Computed values

According to hybrid DFT (HSE06), a Ga vacancy near the interface of SiO2 on GaN(1-100) (3.4 Å into the GaN from interface 2, at a site bonded to 4 N) (remark: one site in one model; this method missed its lab check) has a thermodynamic charge transition level ε(0/-1) referenced to the GaN valence band maximum of 1.52 eV, a (0/-1) charge transition level below the CBM of GaN of 1.69 eV, a thermodynamic transition level ε(0/-1) relative to the valence band maximum of amorphous SiO2 of 2.79 eV, a conduction band minimum of amorphous SiO2 minus the (0/-1) charge transition level of 4.68 eV, a thermodynamic charge transition level ε(-1/-2) referenced to the GaN valence band maximum of 1.90 eV and a (-1/-2) charge transition level below the CBM of GaN of 1.31 eV.
At the PBEsol on r2SCAN+rVV10 geometries level, a free-standing (001) slab of antipolar orthorhombic (Pbca) Hf0.5Zr0.5O2 with 6 cation layers (indexed with a 10.0 × 5.2 × 5.1 Å unit cell, Hf and Zr alternating plane by plane, unpassivated faces, 1 Sr at Hf sites plus 1 vacant O site per 53 Å² cell, dopants in the outermost cation layer) (remark: the same calculation in r2SCAN+rVV10 missed its lab check; the doped film is only metastable with the dopants in the middle; includes a rearrangement of a face with the dopants in the middle) shows a segregation energy relative to the film midplane, with E_seg < 0 meaning segregation is favourable of -1.960 eV per Sr.
According to DFT (PBEsol), the band of the Al-O stretch of OH bonded to two Al (mixed with the Al-O stretch of OH bonded to two Al and Ru; one mode per cell) at the reacting site after the step O-H* + Ru(EtCp)2 → O-Ru(EtCp)* + EtCpH on (0001)-oriented α-Al2O3 with a hydroxylated surface (15.3 bridging OH sites/nm²) (computational cell 1.4 nm² in area) (remark: not checked against measurements; the product may have lower forms; less sure, as it couples to atoms that were held) has an integrated IR absorption intensity per cell, polarised along the surface normal of 1.5 km/mol.
At the r2SCAN+rVV10 level, the reaction Zn-O + CH3OH → Zn-OCH3 + H-O of one molecule with one Zn-O bond in vitreous Zn2SiO4 (one 2.01 Å bond taken as typical, Zn (attacked, 4 O neighbours) and O (leaving, 1 Si and 3 Zn neighbours at 95°, 123° and 135° to the bond), molecule at the site, pre-reaction) (remark: a learned potential made the glass; other bonds change too) shows a net Bader charge of the zinc atom under attack of 1.32 e, a Bader charge on the leaving O atom of -1.49 e, a Bader charge q of the O from the incoming molecule of -1.22 e and a net atomic charge of the transferred H from Bader analysis of 0.64 e.
At the DFT (PBEsol) level, zinc blende AlN with Be on 16.7% of the cation sites and Zr on 16.7% of the cation sites (stress-free, one quasi-random Al32Be8Zr8N48 cell) (remark: not checked against measurements) shows a cell parameter a of 4.415 angstrom.
According to RPBE ΔSCF on r2SCAN+rVV10 geometries, a Si atom (in C4H12NSi; bonded to 2 H and N, and to N of the surface) of the adsorbed product of the step SiH2(NHtBu)2 → SiH2(NHtBu)* + NHtBu* on pristine TiN (100) facet (surface concentration Γ = 0.86 nm⁻²) (remark: not checked against measurements; the program warned about the relaxation's electronic state; the product may have lower forms; the hole is probably overscreened in this small cell) has a core-level Si 2p3/2 binding-energy shift (relative to Si bonded to 2 H and 2 N in gaseous SiH2(NHtBu)2, after adding the adsorbate-free surface's work function) of -1.56 eV.
At the hybrid DFT (HSE06) level, an O vacancy with 2 N in place of 2 O beside it near the interface of amorphous HfO2 on amorphous In2O3 (a-HfO2 side of interface 1, d = 5.4 Å) (remark: one site in one model; a nearby site is lower; a lower state of another sort isn't counted; a lower structure may be missing; involves a charge at which two N have bonded as N2 or its anion; the defect moves or rebonds away from this site; an unsure charge correction; not checked against measurements) shows a ΔE of passivation exchanging atoms with molecular N2 and O2 (negative means exothermic), EF = midgap of amorphous In2O3 of 2.13 eV.
According to LAK on r2SCAN geometries, Mg-substituted 3C-SiC (F-43m, 1.56% of the C sublattice, dopant concentration 7.6×10²⁰ cm⁻³) (ordered neutral dopants, r2SCAN lattice parameters of the pristine host, site symmetry 3m, spin-orbit coupling neglected) (remark: not checked against measurements; another form is close in energy, and other methods may prefer it) has a root-mean-square matrix element for hole scattering by dopants, multiplied by the cell volume, at wavevector transfer 0.62 Å⁻¹ and 0.14 eV from the band edge of 17 eV Å³.
At the RPBE on r2SCAN geometries level, vacancy-mediated Ga diffusion in MoC in P-6m2 (substitutional on the Mo site, paired with V_Mo) (remark: not checked against measurements; the host rearranges differently round the pair and the lone vacancy) shows a vacancy–solute binding energy, positive for attraction of 0.76 eV.
At the optB88-vdW//rev-vdW-DF2 level, CHOH on C6H6-precovered Mo(110) (1.7 C6H6/nm²) (slab area 1.75 × 10⁻¹⁴ cm² per cell) (remark: the same calculation in rev-vdW-DF2 missed its lab check on clean surfaces; an adsorbed state may be short-lived; the clean surface's cell may differ in width) shows a change in adsorption energy relative to the clean surface (positive = weaker binding) of 0.12 eV.
According to optB88-vdW//rev-vdW-DF2, the reaction SiCH3* → CH3* + Si* on Ni/Si-terminated NiSi(010) (axes b < a < c) (remark: not checked against measurements) has a surface reaction energy ΔE, each adsorbate in its own cell of 0.06 eV.
According to r2SCAN+rVV10, the band of the Si-Cl stretch of Cl bonded to Si (mixed with the motion of the slab's own bonds; one mode per cell) at the reacting site after the step GaCl3(g) → GaCl2* + Cl* (at two bonded surface atoms (bare Si and bare Si)) on otherwise H-terminated Si(110) (computational cell 1.3 nm² in area) (remark: the product may have lower forms) has a harmonic frequency ω of 511 cm-1 and a harmonic wavenumber ν̃ of the deuterated analogue (D instead of H) of 511 cm-1.
At the TASK on r2SCAN geometries level, MgZnO2, Pmc2₁ phase, with 6.25% of O replaced by Cl (2.6 × 10^21 cm^-3) (ordered alloy, periodic array of neutral dopants, site beside 2 Mg and 2 Zn, at the undoped r2SCAN lattice, site symmetry m, no spin-orbit coupling) (remark: not checked against measurements; another form is close in energy, and other methods may prefer it) shows a band velocity at the Fermi surface normalized to the undoped band's (corrected for the dopant array's band folding) of 1, a spectral weight of the unfolded band at the Fermi surface of 94 %, a contribution of chlorine orbitals to the band on the Fermi surface (FS) of 2.8 % and a band weight on replaced host atom (undoped, at FS) of 3.5 %.
According to ωB97M-V/SMD//B3LYP-D4, the Si–N scission reaction between F⁻ and a water-solvated silicon nitride cluster (SiF3-N(SiH3)2) (1 M etchant, 2 more waters treated explicitly, associative channel) (remark: this method missed its lab check) has an electronic energy of the product complex relative to the isolated reactants of -132.4 kJ/mol.
According to r2SCAN with HSE06 band edges, the Pd(i) defect in HfZrO4 in P-1 (ordered alloy, under the most favorable growth conditions for the defect, Δμ_Pd = 0 eV relative to the elemental phase) (remark: a lower state may be missing; an unsure finite-size correction; not checked against measurements) has a ΔEf(q = +4) with the Fermi energy at the VBM of -2.34 eV and a ΔEf(q = +3) with the Fermi energy at the VBM of -2.45 eV.
At the r2SCAN+rVV10//rev-vdW-DF2 level, the reaction SiH3N(CH3)2* → SiH2N(CH3)2* + H* on Si-terminated C54-TiSi2(111) precovered with 3.9 (Cp) per nm² (slab area 1.82 × 10⁻¹⁴ cm² per cell) (remark: the same calculation in rev-vdW-DF2 missed its lab check on clean surfaces' barriers; the layer has a lower arrangement that the search missed; getting through the layer probably has a higher barrier; it binds differently on the clean surface; the clean surface's cell may differ in width) shows a transition-state destabilization relative to the clean surface, both energies referenced to the gas (positive = less stable) of 1.17 eV.